Calculated properties

* D019 WIr3 [P63/mmc], (10-10) surface, 19.0 Å film: r2SCAN+D3(BJ)-ATM (remark: doubtful) density of states N(E) averaged over approximately EF ± 0.2 eV 0.620 states/eV per atom
* (110)-oriented CmO2 surface [Fm-3m], thickness t = 9.5 Å: HSE06 hybrid DFT (remark: doubtful) density of states N(E) averaged over approximately EF ± 0.2 eV 0.117 states/eV per atom, spin polarization P close to the Fermi level 100 %
* TiMoC [R3m]: MS-PBEl density of states N(E) averaged over approximately EF ± 0.2 eV 0.713 states/eV per atom, mean Fermi velocity ⟨vF⟩ 2.563 10⁵ m/s
* Cs2TaBr6 [P-3m1]: DFT-LDA density of states N(E) averaged over approximately EF ± 0.2 eV 1.064 states/eV per atom